Computed values

GeSc2Te4 (R-3m), (0001) in-plane biaxial strain of +1%
functional: DFT-LDA
energy difference ΔE with respect to the unstrained lattice: 1.596 meV atom⁻¹
mean in-plane stress σ∥ (positive = tensile): 0.908 GPa

Ta3ZrW2 (P4/mmm), +2% uniaxial strain parallel to [001]
functional: EAM (force field)
energy difference ΔE with respect to the unstrained lattice: 2.528 meV atom⁻¹
applied uniaxial stress (σ > 0 for tension): 2.209 GPa

Zr4P2Se3S (Pm), uniaxial ε_[100] = -2.25%, ε⊥ = 0
functional: r²SCAN+D3(BJ)
energy difference ΔE with respect to the unstrained lattice: 5.689 meV atom⁻¹
applied uniaxial stress (σ > 0 for tension): -3.782 GPa

rock-salt PbSe (Fm-3m), +5.4% shear strain between [001] and [110]
functional: GGA-PBEsol
energy difference ΔE with respect to the unstrained lattice: 4.527 meV atom⁻¹
σ_shear: 0.947 GPa

Sn3ZnO4 (Amm2), (001) in-plane biaxial strain of -2%
functional: MACE-MPA-0+D3(BJ) (machine-learned potential)
energy difference ΔE with respect to the unstrained lattice: 5.836 meV atom⁻¹
mean in-plane stress σ∥ (positive = tensile): -2.606 GPa

CsAuMgTe2 (Cmme), (010) in-plane biaxial strain of +1.5%
functional: GGA-PBEsol
energy difference ΔE with respect to the unstrained lattice: 1.219 meV atom⁻¹
mean in-plane stress σ∥ (positive = tensile): 0.371 GPa

wolframite-type MgWO4 (P2/c), -1% biaxial strain in the (001) plane
functional: GGA-PBEsol
energy difference ΔE with respect to the unstrained lattice: 1.786 meV atom⁻¹
mean in-plane stress σ∥ (positive = tensile): -2.671 GPa

IrN2 (P21/c), +1.2% uniaxial strain along [010]
functional: GGA-PBEsol
energy difference ΔE with respect to the unstrained lattice: 3.333 meV atom⁻¹
applied uniaxial stress (σ > 0 for tension): 9.702 GPa

delafossite LaCuO2 (R-3m), +1.2% biaxial strain in the (0001) plane
functional: GGA-PBEsol
energy difference ΔE with respect to the unstrained lattice: 2.706 meV atom⁻¹
mean in-plane stress σ∥ (positive = tensile): 2.022 GPa

AgCuCdSiSe4 (I-4), uniaxial ε_[110] = +3.6%, ε⊥ = 0
functional: r²SCAN
energy difference ΔE with respect to the unstrained lattice: 8.892 meV atom⁻¹
applied uniaxial stress (σ > 0 for tension): 3.207 GPa

nitrogen (C2/c), +1% uniaxial strain parallel to [001]
functional: r²SCAN+D3(BJ)
energy difference ΔE with respect to the unstrained lattice: 0.152 meV atom⁻¹
applied uniaxial stress (σ > 0 for tension): 0.016 GPa

BaLaAgS3 (Cmcm), -1.5% uniaxial strain parallel to [001]
functional: r²SCAN+SOC
energy difference ΔE with respect to the unstrained lattice: 1.414 meV atom⁻¹
applied uniaxial stress (σ > 0 for tension): -1.153 GPa